DFT results

## chalcopyrite copper aluminum diselenide(110) slab, 3.9-Å-thick slab
GGA-PBE results
ionization potential (IP): 5.55 eV

## hexagonal sodium bismuthide(0001) slab (P63/mmc), 19.3-Å-thick slab
HSE results
ionization potential (IP): 3.14 eV

## ordered Ga0.5Al0.5P(11-20) slab (P3m1), 3.9-Å-thick slab
r²SCAN results
ionization potential (IP): 6.13 eV

## antimony tribromide (R-3), 2D sheet, 2-layer slab
r²SCAN+D4 results
ionization potential (IP): 6.99 eV

## M'-YTaO4 (P2/c), (010) surface, 11.1 Å film
GGA-PBE results
ionization potential (IP): 7.55 eV

## Ag2Na2OTe(100) slab (Cmm2), 8.2-Å-thick slab
GGA-PBE results
ionization potential (IP): 3.72 eV

## Cu2WP2Cl2, 2D sheet
GGA-PBE results
remark: doubtful
ionization potential (IP): 4.53 eV

## sodium hydrosulfide, (100)-oriented slab, around 11 Å in thickness, indices relative to the ordered structure's axes, outermost Na exchanged for Ag
LDA results
ionization potential (IP): 5.93 eV